Simulation summary

optB88-vdW run on PtS (No. 131), neutral Pt_{i} defect, 32-atom supercell at +1.5% equibiaxial strain parallel to (001), Pt-rich growth conditions (remark: doubtful: it includes the strain energy of another functional's geometry) finished: formation energy = 3.79 eV
GGA-PBEsol run on MgTa3Fe8 (No. 8), neutral V_{Fe} defect (site 2 of 4), 36-atom supercell (remark: doubtful: it relaxed to a cell whose proportions differ from the given one's by over 8%) finished: density of states within about 0.4 eV of the Fermi level = 0.974 states/eV per atom, spin polarisation near the Fermi level = -6.41 %, net spin moment of the cell = 30.16 μB, largest spin moment on one atom = 1.645 μB
GGA-PBEsol run on alpha-Bi2O3 (No. 14) finished: formation energy = -1.29 eV/atom; vs measured: formation enthalpy -584 kJ/mol, or -1.21 eV/atom
r2SCAN meta-GGA run on Cd5ZnS2Se4 (No. 8), As_{Se} defect (site 3 of 4), 1 out of 12 finished: lattice constant a = 15.71 Å, lattice constant b = 4.170 Å, lattice constant c = 10.10 Å, mean distance from the doped site to its 4 nearest neighbours = 2.543 Å, change in volume per atom = -0.137 %